According to r²SCAN, C on O's site next to Y on Zr's site in HfZrO4 (space group Pc) (polar orthorhombic phase, Hf and Zr in alternate (001) planes, charge +1, on the O site with 2 Zr at 2.04 to 2.16 Å and 1 Hf at 2.13 Å) (remark: such values missed their lab check, which had only other elements) has an initial-state chemical shift of the zirconium 3d binding energy for one atom 3.0 Å from the centre of the defect, referenced to the perfect lattice of 0.26 eV.
At the r²SCAN level, Au(Zr) in monoclinic zirconium oxide (space group #14) (net charge -3 e) (remark: such values missed their lab check, which had only other elements) shows an initial-state chemical shift of the zirconium 3d binding energy for one atom 3.0 Å from the centre of the defect, referenced to the perfect lattice of -0.53 eV, an initial-state chemical shift of the zirconium 3d binding energy for one atom 3.5 Å from the centre of the defect, referenced to the perfect lattice of -0.56 eV, an initial-state chemical shift of the zirconium 3d binding energy for one atom 3.6 Å from the centre of the defect, referenced to the perfect lattice of -0.40 eV, a zirconium 3d initial-state core-level shift (CLS) in binding energy with respect to the pristine crystal, for the one atom with the lower value among 2 inequivalent types 3.7 Å from the center of the defect of -0.79 eV, an initial-state Zr 3d core-level shift (CLS, binding-energy scale) from pristine bulk for one atom in the shell 3.7 Å from the defect center, higher in value of the shell's 2 site classes of -0.62 eV and an initial-state chemical shift of the zirconium 3d binding energy for one atom 3.8 Å from the centre of the defect, referenced to the perfect lattice of -0.58 eV.